Computed values

1. Cd2AsP3 (C2), neutral P self-interstitial (P_i), simulation box of 24 atoms: PBEsol computed largest Eg near the Fermi energy 0.380 eV, computed HOMO-LUMO gap 0.000 eV
2. barium calcium tungsten oxide (Ba2CaWO6) (I4/m), neutral Ba-on-Ca antisite (BaCa), pure-element reservoirs, 40-atom supercell: r²SCAN E_form 2.75 eV
3. (0001) hcp elemental terbium surface, 5.6 Å thick film: LDA net magnetic moment μ 6.10 μB/atom
4. WMoC (P3m1), (11-20) surface, 7.6 Å film: vdW-DF work function 3.93 eV
5. Fe4STe3 (Fmm2): PBEsol net magnetic moment μ 0.88 μB/atom
6. (0 0 1) TaNb4N5 surface (I4/m), 4.3 Å thick film: PBE computed band gap 0.00 eV
7. cobalt monoselenide (CoSe) (P63/mmc), (10-10) face, 6.2 Å thick film: PBEsol surface energy 0.60 J m-2
8. Al4As3F3 (Cm): PBE formation enthalpy -1.54 eV/atom
9. SnBiSbTe4 (R3m): rev-vdW-DF2 cell volume per atom 33.4 A^3/atom
10. In3Se2S (Cm), nanosheet, layer count 1: r2SCAN+D3(BJ) computed band gap 2.10 eV
11. PbSnBr6 (R3), nanosheet, 2-layer slab: LDA (remark: doubtful) electron affinity χ 5.43 eV
12. (0 0 1) B20 iron monosilicide surface, 6.6 Å thick film: PBEsol (remark: doubtful) work function 4.70 eV